{"formula": "second transition state in the aqueous cleavage of the Si-C bond of Si(OH)3-CH2SiH3 (a cluster model of SiC or SiCO) by HF", "case": "4 further explicit waters, etchant at 1 mol/L, dissociative path; at this point: Si-F forms and 2 H transfers", "xc": "ωB97M-V/SMD//B3LYP-D4", "intrinsic atomic orbital charge on the central Si [e]": 1.86, "intrinsic atomic orbital charge on the leaving C [e]": -0.89, "Si-F Wiberg bond order (forming bond)": 0.07}
{"formula": "the second intermediate in the aqueous cleavage of the Si-H bond of SiH(GeH3)2-H (a cluster model of SiGe) by OH⁻", "case": "3 further explicit waters, etchant at 1 mol/L, associative path; at this point: with the bond broken and a new group on the center", "xc": "ωB97M-V/SMD//B3LYP-D4", "intrinsic atomic orbital charge on the central Si [e]": 0.78, "intrinsic atomic orbital charge on the leaving H [e]": -0.51, "Si-O Wiberg bond order (new bond)": 0.80}